Calculated properties

Formula, Symmetry, Case, Theory, Formation energy from the elements [eV/atom]
CoCr3NbTa, P2/c, "superlattice, 2/2 stacking", PBEsol, -0.1
BiNi2Sb, Amm2, -, PET-OMat-S (machine-learned potential), 0.0